First-principles data

strontium palladium arsenide SrPd2As2 [I4/mmm]
functional: SCAN
volume: 19.7 Å³/atom

SbSeI [P63mc]
functional: LDA
formation energy: -0.47 eV/atom
lab value: SbSeI (Pnma): formation enthalpy -22.3 kcal/mol (vapour pressure measurement)

CaBaSbBr [R-3m]
functional: PBEsol
formation energy: -1.56 eV/atom

iridium tin telluride IrSnTe4 [C2/m], +1.5% uniaxial deformation along [001]
functional: r²SCAN+SOC
calculated band gap: 0.00 eV

Heusler AlCu2Ti, -0.8% (001) biaxial strain
functional: LDA
remark: without LO-TO splitting
highest zone-center phonon: 304 cm-1

AlCdMnAgO4 [I-4]
functional: r²SCAN
magnetic moment: 0.62 μB/atom

copper scandium aluminum selenide Cu2ScAlSe4 [I-42m], (001) plane strained biaxially by +1.5%, remaining dimensions unchanged
functional: r²SCAN
mean distance to the nearest neighbour: 2.452 Å
shortest distance from Sc to its first shell of neighbours: 2.610 Å
longest distance from Sc to its first shell of neighbours: 2.610 Å

TiWSiGe3 [Amm2]
functional: PET-OMAD-S (machine-learned potential)
formation energy: -0.26 eV/atom

hafnium tin oxide HfSnO4 [Cmmm]
functional: LDA
calculated band gap: 2.26 eV

orthorhombic Sb2Se3 [Pnma], -2% uniaxial deformation along [001]
functional: B3PW91
calculated band gap: 1.86 eV
lab value: unstrained Sb2Se3 (orthorhombic, Pnma): band gap 1.2 eV (0 K, approximate)

perovskite FeSrO3
functional: r²SCAN
density of states within about 0.4 eV of the Fermi level: 0.162 states/eV per atom
spin polarisation near the Fermi level: 11.49 %
largest spin moment on one atom: 3.309 μB
lab value: ordered moment 2.7 μB (cubic perovskite, for Fe, spiral order, near-stoichiometric oxygen)

yttrium platinum telluride Y2Pt2Te [P-6m2]
functional: HSE06
density of states within about 0.2 eV of the Fermi level: 0.720 states/eV per atom